First-principles data

r2SCAN+rVV10 shifted to the HSE06 gap run on PuLa2Rb3Se6 (C2/m) finished: computed onset energy in excess of the band gap Eg = 0.60 eV, direct absorption edge (α = 10 μm⁻¹) = 4.13 eV, direct absorption coefficient at 589 nm = 0.00 per μm, ideal solar cell efficiency η (thickness L = 0.5 μm, direct absorption) = 2.3 %
r2SCAN run on Pt3MgSc2 (P4/mmm) finished: bare intraband plasma frequency ħω_p = 6.89 eV, lowest bare plasma energy over all polarisations = 6.70 eV, energy of the lowest plasmon mode = 11.64 eV, Q_LSP (−ε′/ε″) at 633 nm = 0.90, solar absorptance of an opaque sample = 32 %, VLT (10 nm film) = 42 %